Calculated properties

SiH/Rh(100) adsorption system; rev-vdW-DF2; net Bader charge on the adsorbate 0.68 e; work function change on adsorption (one adsorbate per 1.16 nm²) -0.03 eV; highest harmonic wavenumber of the adsorbate 2075 cm-1
Al(C2H5)3Cl on Al-terminated NiAl(100); rev-vdW-DF2; net Bader charge on the adsorbate -0.95 e; work function change on adsorption (one adsorbate per 1.0 nm²) -0.52 eV; highest harmonic wavenumber of the adsorbate 2985 cm-1